Within r2SCAN+rVV10, the band of the torsion of OH bonded to Si (one mode per cell) at the reacting site before the step O-HfCl3* + H2Se → O-HfCl2(SeH)* + HCl (earlier: HfCl4 binds at O-H and loses Cl as HCl) on Q³ α-cristobalite SiO$_2$(101) surface (4.9 SiOH nm⁻²) (simulation cell of 1.6 nm²) (remark: such values missed their lab check in r2SCAN+rVV10) is found to have a vibrational frequency in the harmonic approximation of 509 cm^-1 and a harmonic freq. (deuterated, H → D) of 369 cm^-1.